{"formula": "cubic perovskite BaZrO3", "case": "ε_biax = +2.4% in the (110) plane", "xc": "rigid-ion Morse (force field)", "strain-induced change in total energy [meV atom⁻¹]": 17.00, "mean in-plane normal stress in the tension-positive convention [GPa]": 7.375}
{"formula": "CuPt-ordered GaAlAs2", "case": "+1.5% [0001] uniaxial strain", "xc": "CHGNet 0.3.0 (machine-learned potential)", "strain-induced change in total energy [meV atom⁻¹]": 0.785, "uniaxial tensile stress (negative in compression) [GPa]": 0.580}
{"formula": "YRh3C", "sg": "Pm-3m", "case": "+1.5% uniaxial strain along [111]", "xc": "PET-OMAD-S (machine-learned potential)", "strain-induced change in total energy [meV atom⁻¹]": 1.942, "uniaxial tensile stress (negative in compression) [GPa]": 2.989}
{"formula": "TiRu2IrO8", "sg": "P2/m", "case": "-0.8% uniaxial strain along [100]", "xc": "SevenNet-0 (machine-learned potential)", "strain-induced change in total energy [meV atom⁻¹]": 0.188, "uniaxial tensile stress (negative in compression) [GPa]": -0.699}
{"formula": "trigonal InGaAlP3", "sg": "P3m1", "case": "ε_biax = -1% in the (0001) plane", "xc": "GFN1-xTB (tight binding)", "strain-induced change in total energy [meV atom⁻¹]": 2.130, "mean in-plane normal stress in the tension-positive convention [GPa]": -1.466}
{"formula": "orthorhombic CoNiSi2", "sg": "Pmc2_1", "case": "ε_biax = +1.5% in the (010) plane", "xc": "PET-OMAD-S (machine-learned potential)", "strain-induced change in total energy [meV atom⁻¹]": 4.739, "mean in-plane normal stress in the tension-positive convention [GPa]": 4.306}
{"formula": "monoclinic Ge3Si", "sg": "C2/m", "case": "ε_biax = +1.6% in the (100) plane", "xc": "rev-vdW-DF2", "strain-induced change in total energy [meV atom⁻¹]": 5.744, "mean in-plane normal stress in the tension-positive convention [GPa]": 2.342}
{"formula": "chalcopyrite CuInS2", "case": "+0.75% [110] uniaxial strain", "xc": "CHGNet 0.3.0 (machine-learned potential)", "strain-induced change in total energy [meV atom⁻¹]": 0.103, "uniaxial tensile stress (negative in compression) [GPa]": 0.178}
{"formula": "rhombohedral Co3InPbS2", "sg": "R-3m", "case": "ε_biax = -1.5% in the (0001) plane", "xc": "PET-OMat-S (machine-learned potential)", "strain-induced change in total energy [meV atom⁻¹]": 4.045, "mean in-plane normal stress in the tension-positive convention [GPa]": -2.752}
{"formula": "orthorhombic KLaTi2O6", "sg": "Amm2", "case": "(001) plane strained biaxially by +2%, remaining dimensions unchanged", "xc": "PBEsol+U", "remark": "doubtful", "strain-induced change in total energy [meV atom⁻¹]": 12.29, "mean in-plane normal stress in the tension-positive convention [GPa]": 8.233}
{"formula": "spinel Y2CdS4", "sg": "Fd-3m", "case": "+1% biaxial strain in the (001) plane, other dimensions held", "xc": "PET-OMAD-S (machine-learned potential)", "strain-induced change in total energy [meV atom⁻¹]": 2.140, "mean in-plane normal stress in the tension-positive convention [GPa]": 1.380}
{"formula": "monoclinic In3Sb3SeTe8", "sg": "Cm", "case": "ε_biax = +1.6% in the (001) plane", "xc": "PBE+D3(BJ)", "strain-induced change in total energy [meV atom⁻¹]": 2.855, "mean in-plane normal stress in the tension-positive convention [GPa]": 0.909}
{"formula": "trigonal GeBiSb3Te7", "sg": "P3m1", "case": "ε_biax = -4.5% in the (11-20) plane", "xc": "DFT-LDA", "strain-induced change in total energy [meV atom⁻¹]": 42.46, "mean in-plane normal stress in the tension-positive convention [GPa]": -5.307}
{"formula": "trigonal Sn4SiGe3", "sg": "P3m1", "case": "(0001) plane strained biaxially by +3%, remaining dimensions unchanged", "xc": "PET-MAD-S 1.6 (machine-learned potential)", "strain-induced change in total energy [meV atom⁻¹]": 19.26, "mean in-plane normal stress in the tension-positive convention [GPa]": 3.415}
{"formula": "vacancy-ordered double perovskite Rb2SnCl6", "case": "-3% [110] uniaxial strain", "xc": "AM05", "strain-induced change in total energy [meV atom⁻¹]": 1.610, "uniaxial tensile stress (negative in compression) [GPa]": -0.601}
{"formula": "tetragonal Cu2OSe", "sg": "P-4m2", "case": "ε_biax = -0.8% in the (001) plane", "xc": "PET-OMat-S (machine-learned potential)", "strain-induced change in total energy [meV atom⁻¹]": 0.521, "mean in-plane normal stress in the tension-positive convention [GPa]": -0.659}